Calculated properties

When Ca4IrIn (space group P-1) is calculated with r2SCAN meta-GGA, the plasma frequency ω<sub>p</sub> is 2.17 eV, the square root of the mean-square Fermi velocity is 3.66 ×10⁵ m/s, the ρ<sub>0λ</sub> product is 41.2 ×10⁻¹⁶ Ω m², the minimum plasma frequency is 1.85 eV, the Drude plasma energy (maximum over directions) is 2.58 eV and the best-axis ρλ is 31.3 ×10⁻¹⁶ Ω m².
We ran r2SCAN meta-GGA on ErSnGe (space group Cmcm) and found that its plasma frequency ω<sub>p</sub> is 5.46 eV, its square root of the mean-square Fermi velocity is 8.28 ×10⁵ m/s, its ρ<sub>0λ</sub> product is 14.7 ×10⁻¹⁶ Ω m², its minimum plasma frequency is 3.70 eV, its Drude plasma energy (maximum over directions) is 6.75 eV and its best-axis ρλ is 10.2 ×10⁻¹⁶ Ω m².